## MgZnO2 in P3m1, +2.4% biaxial strain in the (0001) plane
PBE results
lattice parameter a: 3.379 Å
unit-cell edge length c: 5.063 Å
ρ_calc: 4.035 g/cc
nearest-neighbor distance averaged over all atoms: 2.014 Å
distance from zinc to the closest atom in its first coordination shell: 2.021 Å
longest Zn–X distance (X = first-shell neighbor): 2.026 Å

## orthorhombic ZnSiN2 in #33, +0.75% axial strain in the [100] direction
MACE-MPA-0+D3(BJ) (machine-learned potential) results
strain energy Es: 0.533 meV per atom
axial stress under uniaxial loading (tensile positive): 2.187 GPa

## monoclinic ZrTa2Mo3C6 in #10
PBEsol results
lattice parameter a: 5.422 Å
b: 3.121 Å
unit-cell edge length c: 7.678 Å
ρ_calc: 10.39 g/cc
nearest-neighbor distance averaged over all atoms: 2.176 Å
interaxial angle β in the conventional cell: 90.16 degrees

## tetragonal Li2SbNbO6 in #83
SevenNet-l3i5 (machine-learned potential) results
G_Hill: 89.77 GPa
VRH Young's modulus: 221.5 GPa
elastic modulus C11: 220.8 GPa
elastic modulus C12: 112.9 GPa
elastic modulus C13: 47.11 GPa
elastic modulus C33: 407.8 GPa

## rhombohedral SrAg4AsBi in #160
SCAN results
average DOS within approximately ±0.2 eV of the Fermi level: 0.159 states/eV per atom

## AlN in F-43m, +1.6% biaxial strain in the (001) plane, other dimensions held
PBEsol results
nearest-neighbor distance averaged over all atoms: 1.916 Å
distance from nitrogen to the closest atom in its first coordination shell: 1.916 Å
longest N–X distance (X = first-shell neighbor): 1.916 Å

## orthorhombic IrRu3O8 in #65
PBE results
ρ_calc: 8.046 g/cc
nearest-neighbor distance averaged over all atoms: 1.961 Å
lattice parameter a: 6.397 Å
b: 6.399 Å
unit-cell edge length c: 6.286 Å
average distance from the Ir site to its 6 nearest neighbors: 2.000 Å

## AgCrS2 in R3m, +2% biaxial strain in the (0001) plane, other dimensions held
PET-OMat-S (machine-learned potential) results
remark: without LO-TO splitting
maximum zone-center phonon frequency (no LO-TO splitting): 348 cm-1

## orthorhombic CsCrGeO4 in #33
PBE+U results
lattice parameter a: 9.411 Å
b: 9.564 Å
unit-cell edge length c: 5.831 Å

## cubic SrTiO3, ε = +2% along [110], all other strain components zero
PET-MAD-S 1.6 (machine-learned potential) results
lowest Γ-point phonon frequency excluding acoustic modes (imaginary reported as negative): -150.8 cm-1

## orthorhombic ordered PbSe0.75Te0.25 in #44
HSEsol results
calculated bandgap: 1.26 eV

## monoclinic SnSi5Ge6 in #6, ε = +1.6% along [100], all other strain components zero
GFN1-xTB (tight binding) results
calculated Eg (direct): 0.369 eV

## rhombohedral CaNd2FeO6 in #148
MACE-MPA-0 (machine-learned potential) results
volume: 13.4 Å³ per atom

## rock-salt GeSe in #225, under biaxial strain of +1.5% in the (001) plane
MACE-MPA-0 (machine-learned potential) results
strain energy Es: 5.210 meV per atom
mean in-plane stress σ∥ (positive = tensile): 2.362 GPa

## cubic Cu in #225
PBE+D3(BJ) results
average DOS within approximately ±0.2 eV of the Fermi level: 0.294 states/eV per atom
mean carrier speed at the Fermi energy: 11.04 10⁵ m/s

## NiAs-type NiBi
PBEsol results
volume: 18.9 Å³ per atom

## trigonal ordered Hf0.5Zr0.5N in #164, +0.75% axial strain in the [11-20] direction
MACE-MPA-0 (machine-learned potential) results
volume: 12.0 Å³ per atom

## InCr3O4Cl4, sheet, in-plane strain: +1.5%, biaxial
PBE results
total magnetic moment per atom: 0.75 μB/atom

## In2AlNP2 in P3m1, at 4.5 GPa
PBE results
lattice parameter a: 3.765 Å
unit-cell edge length c: 9.612 Å
ρ_calc: 4.681 g/cc
nearest-neighbor distance averaged over all atoms: 2.295 Å
average distance from the P site to its 4 nearest neighbors: 2.432 Å

## α-MoSi2, (110) plane strained biaxially by +2%, remaining dimensions unchanged
PBE results
nearest-neighbor distance averaged over all atoms: 2.628 Å
distance from silicon to the closest atom in its first coordination shell: 2.628 Å
longest Si–X distance (X = first-shell neighbor): 2.698 Å

## trigonal Mg4CdSnO6 in #164, lattice fixed to that of Mg4CdZnO6
PBEsol results
nearest-neighbor distance averaged over all atoms: 2.108 Å
average distance from the Sn site to its 6 nearest neighbors: 2.429 Å

## orthorhombic CSiO4 in #65
SevenNet-l3i5 (machine-learned potential) results
volume: 7.6 Å³ per atom

## orthorhombic Al2InN3 in #71
PBEsol results
ρ_calc: 5.932 g/cc
nearest-neighbor distance averaged over all atoms: 2.047 Å
lattice parameter a: 2.997 Å
b: 4.329 Å
unit-cell edge length c: 9.100 Å
average distance from the Al site to its 6 nearest neighbors: 2.105 Å

## cubic perovskite SrZrO3
r²SCAN results
transverse acoustic velocity vT in polycrystalline form: 4.315 km s⁻¹
elastic Debye temperature θD: 587.8 K